DFT results

crystal; case; method; remark; NQCC C_Q for ¹⁷O [MHz]; quadrupole asymmetry parameter η
low-density amorphous InGaZnO4 (5.53 g/cm³); "O atom (bonded to 3 In and 1 Zn; 3.06 Å from the defect) at an O vacancy holding one H (charge -1; as H on metal; the missing O was bonded to 1 In, 1 Ga and 1 Zn; nearest metals Zn at 1.8 Å, In at 2.4 Å, Ga at 2.8 Å, In at 2.9 Å and Zn at 3.0 Å)"; r2SCAN meta-GGA; "such values missed their lab check; a learned potential made the glass; metals trap two of the electrons, and in HSE06 such forms are almost never as stable as charge +1; includes a lasting rearrangement of the glass"; -1.38; 0.35